Computed values

Calculations on the band of the symmetric Ga-C stretch of CH3 bonded to Ga (mixed with the Ga-O stretch of O bonded to Ga and Si; motion of the slab's own bonds; 2 modes per cell) at the reacting site after the step O-H* + GaMe3 → O-GaMe2* + CH4 on α-cristobalite SiO2(101) with 4.9 single silanols per nm² (1.6 nm² cell) with r2SCAN+rVV10 (remark: not checked against measurements; the product may have lower forms; less sure, as it couples to atoms that were held) yield a surface-normal component of the infrared intensity per cell of 8.5 km/mol.